First-principles data

PET-MAD, on structures that it relaxed and DFT didn't gives a (101) slab of schiavinatoite (NbBO₄) (remark: on (101), C next to Nb, H to O) an energy of CH4's fragments side by side by a learned potential, which relaxed the structures of 0.83 eV.